Calculated properties

* elpasolite Cs₂NaYBr₆ [Fm-3m, #225]: r2SCAN+rVV10 shifted to the HSE06 gap refractive index at long wavelengths 1.75, electronic permittivity 3.08, refractive index at 589 nm 1.79, Abbe number 33, onset of direct absorption at 1 per μm 5.61 eV, calculated onset above band gap 0.16 eV
* strontium chromium fluoride SrCrF₅ [P2₁2₁2₁, #19]: r2SCAN+U shifted to the HSE06 gap refractive index at long wavelengths 1.53, electronic permittivity 2.33, refractive index at 589 nm 1.54, birefringence at long wavelengths 0.010, birefringence at 589 nm 0.010, Abbe number 76
* potassium sodium neptunium oxide KNa₂NpO₅ [Immm, #71]: r2SCAN shifted to the HSE06 gap refractive index at long wavelengths 1.86, electronic permittivity 3.46, refractive index at 589 nm 1.92, birefringence at long wavelengths 0.054, birefringence at 589 nm 0.041, Abbe number 20
* chromium vanadium oxide CrVO₃ [P-1, #2]: r2SCAN+U shifted to the HSE06 gap refractive index at long wavelengths 2.33, electronic permittivity 5.41, refractive index at 589 nm 2.46, birefringence at long wavelengths 0.056, birefringence at 589 nm 0.100, onset of direct absorption at 1 per μm 2.63 eV
* AlSiPS [P3m1, #156]: r2SCAN+rVV10 shifted to the HSE06 gap refractive index at long wavelengths 2.64, electronic permittivity 6.97, refractive index at 589 nm 2.84, birefringence at long wavelengths 0.235, birefringence at 589 nm 0.286, onset of direct absorption at 1 per μm 2.76 eV
* Ra₂AmSbO₆ [R-3m, #166]: r2SCAN shifted to the HSE06 gap refractive index at long wavelengths 1.98, electronic permittivity 3.92, refractive index at 589 nm 2.04, onset of direct absorption at 1 per μm 2.73 eV, calculated onset above band gap 0.07 eV, onset of direct absorption at 10 per μm 3.16 eV
* Ba₄BiPO [I4mm, #107]: r2SCAN shifted to the HSE06 gap + spin-orbit coupling refractive index at long wavelengths 2.88, electronic permittivity 8.27, refractive index at 589 nm 3.39, birefringence at long wavelengths 0.085, birefringence at 589 nm 0.201, onset of direct absorption at 1 per μm 0.83 eV
* cesium thallium calcium bromide CsTlCaBr₆ [P312, #149]: r2SCAN+rVV10 shifted to the HSE06 gap refractive index at long wavelengths 1.82, electronic permittivity 3.32, refractive index at 589 nm 1.92, birefringence at long wavelengths 0.023, birefringence at 589 nm 0.048, Abbe number 8.8
* C8H7ClN2 [C2/c]: r2SCAN+rVV10 shifted to the HSE06 gap refractive index at long wavelengths 1.77, electronic permittivity 3.13, refractive index at 589 nm 1.81, birefringence at long wavelengths 0.335, birefringence at 589 nm 0.382, Abbe number 23
* Ba₄SbAsO [I4mm, #107]: r2SCAN+rVV10 shifted to the HSE06 gap refractive index at long wavelengths 2.78, electronic permittivity 7.71, refractive index at 589 nm 3.26, birefringence at long wavelengths 0.024, birefringence at 589 nm 0.445, onset of direct absorption at 1 per μm 1.23 eV
* chromium hafnium niobium oxide CrHfNbO₆ [P4₂nm, #102]: r2SCAN+U shifted to the HSE06 gap refractive index at long wavelengths 2.20, electronic permittivity 4.86, refractive index at 589 nm 2.27, birefringence at long wavelengths 0.123, birefringence at 589 nm 0.131, Abbe number 25
* yttrium osmium oxide Y₆OsO₁₂ [R-3, #148]: r2SCAN shifted to the HSE06 gap refractive index at long wavelengths 2.15, electronic permittivity 4.61, refractive index at 589 nm 2.19, birefringence at long wavelengths 0.161, birefringence at 589 nm 0.099, onset of direct absorption at 1 per μm 1.52 eV